DFT results

- elementary step RhCl(PF3)2* + * → Rh(PF3)2* + Cl* on Rh(100): rev-vdW-DF2 (remark: it probably has a faster way to split) Rh-Cl distance in the transition state (breaking bond) 3.23 Å, magnitude of the transition state's imaginary frequency (rigid slab) 35 cm-1, net Bader charge on the adsorbate in the transition state -0.46 e, zero-point correction to the forward barrier -0.01 eV